{"formula": "CaVGe3", "sg": "P63/mmc", "case": "(11-20) surface, 9.2 Å film", "xc": "r²SCAN", "mean nearest-neighbour distance [Å]": 2.617, "slab thickness between the outermost nuclei [Å]": 8.785, "minimum atomic pair distance r_min [Å]": 2.479}
{"formula": "triclinic ordered Cd0.2Hg0.8Se0.2Te0.8", "sg": "P1", "xc": "PET-MAD-S 1.6 (machine-learned potential)", "transverse acoustic velocity vT in polycrystalline form [km/s]": 1.292, "Debye temperature derived from elastic moduli [K]": 133.4}
{"formula": "tetragonal PrZnSbO", "sg": "P4/nmm", "xc": "HSE", "calculated maximum bandgap in the neighbourhood of the Fermi energy [eV]": 0.916, "calculated occupied-unoccupied gap [eV]": 0.916, "highest spin magnetic moment among all atomic sites [μ_B]": 1.884}
{"formula": "tetragonal CuIn3As2Se2", "sg": "P-4m2", "case": "Cu_As× center, 32 atoms/cell", "xc": "HSE", "calculated occupied-unoccupied gap [eV]": 0.000}
{"formula": "LaRu2Si2N", "sg": "I4/mmm", "case": "(100) surface, 4.1 Å film", "xc": "GGA-PBEsol", "remark": "doubtful", "average DOS within approximately ±0.2 eV of the Fermi level [states/eV per atom]": 0.490}
{"formula": "cubic yttrium oxide", "sg": "Ia-3", "case": "W_Y center (site 2 of 2), substitution level 1/16", "xc": "r²SCAN", "remark": "doubtful: differences from other cells or methods may come from unequal k-meshes, smearings or other settings", "highest spin magnetic moment among all atomic sites [μ_B]": 1.677}
{"formula": "Ti5Al2C3 MAX phase", "case": "Si_Al center, substitution level 1/8", "xc": "r²SCAN", "ΔE_sub [eV]": -0.31}
{"formula": "tetragonal LaSc2Al2", "sg": "P4/mbm", "case": "(100) facet, film 12.8 angstroms in thickness", "xc": "GAM", "remark": "doubtful: it includes the strain energy of another functional's geometry", "surface formation energy [J/m²]": 1.71}
{"formula": "rhombohedral HfV3C4", "sg": "R-3m", "xc": "r²SCAN", "atomic volume [Å^3/atom]": 9.8}
{"formula": "monoclinic YCoF5", "sg": "C2/c", "case": "S_F center (2-fold site), substitution level 1/20", "xc": "r²SCAN+rVV10", "net spin magnetisation per cell [μ_B]": 13, "highest spin magnetic moment among all atomic sites [μ_B]": 2.752}
{"formula": "fluorite-type AuIn2", "case": "Mo_Au center, substitution level 1/8", "xc": "r²SCAN+D3(BJ)-ATM", "average DOS within approximately ±0.4 eV of the Fermi level [states/eV per atom]": 0.373}
{"formula": "monoclinic ordered In0.8Ga0.2P0.2As0.8", "sg": "Cm", "case": "(010) facet, film 8.4 angstroms in thickness", "xc": "MACE-MPA-0 (machine-learned potential)", "surface formation energy [J/m²]": 0.47}
{"formula": "Sn2GeSi11", "sg": "Cm", "case": "In substituting for Sn (site 1 of 2), 1 in 6", "xc": "HSE", "remark": "doubtful", "net spin magnetisation per cell [μ_B]": 0.000, "highest spin magnetic moment among all atomic sites [μ_B]": 0.000}
{"formula": "rutile titanium dioxide", "sg": "P42/mnm", "case": "Ni_Ti center, substitution level 1/16", "xc": "HSE", "remark": "doubtful: it includes the strain energy of another functional's geometry", "ΔE_sub [eV]": 8.46}
{"formula": "tetragonal yttrium oxychloride", "sg": "P4/nmm", "case": "(100) facet, film 3.9 angstroms in thickness", "xc": "optB88-vdW", "remark": "doubtful: it includes the strain energy of another functional's geometry", "surface formation energy [J/m²]": 0.60}
{"formula": "monoclinic Sc4SbBi3", "sg": "P2/c", "case": "Pb_Sc center (next to 5 Bi and 1 Sb), 6.25% Pb doping", "xc": "r²SCAN", "a-axis length [Å]": 7.379, "lattice constant b [Å]": 8.526, "cell parameter along the c axis [Å]": 7.367, "mean dopant-site bond length (CN = 6) [Å]": 3.143, "relative change in volume per atom [%]": 2.178}